Computed values

1. HfVP [Pnma], r2SCAN structure, axes b < a < c: LAK + Boltzmann transport with a constant mean free path (remark: the same calculation in r2SCAN missed its lab check) apparent carrier density from the size of the mean Hall coefficient at 295 K 10.2 ×10²² cm⁻³, Hall mobility at 295 K per nm of mean free path 0.264 cm²/(V s)